According to HSE06-D3//r2SCAN+rVV10, ZrCp(NMe2)3 adsorbed on bare α-quartz SiO2(0001), closed by siloxane bridges (molecularly adsorbed at 0.70 per nm²) (remark: not checked against measurements) has an adsorption energy (negative if bound) of -0.82 eV.
At the r2SCAN ΔSCF on r2SCAN+rVV10 geometries level, a surface Ir atom (bonded to H and 9 Ir; 0.1 Å above the adsorbate-free surface's top heavy atom) beside the adsorbed product of the step H2O → OH* + H* (H2O dissociates at a bond to H) on clean Ir(111) (adsorption density 0.98 nm⁻²) (remark: the product may have lower forms) shows a core-level Ir 4f7/2 binding energy (from the Fermi level, calibrated to one measured line) of 60.54 eV, a core-level Ir 4f7/2 binding-energy shift (relative to the substrate's own line) of -0.26 eV, an initial-state part of the Ir 4f7/2 shift (relative to the substrate's own line) of -0.46 eV and a final-state (screening) part of the Ir 4f7/2 shift (relative to the substrate's own line) of 0.20 eV.